Simulation summary

| Formula | Theory | Phonon-limited electron mean free path at 300 K [nm] | Phonon contribution to the electrical resistivity at 300 K [μΩ·cm] | experiment |
|---|---|---|---|---|
| alpha′-FeCo | phonons alone in PBEsol, with the spins held in order, at 300 K | 59.9 | 2.44 | FeCo (phase not stated): resistivity 7 μΩ cm (nominal 50% Fe, 50% Co alloy (Permendur)) |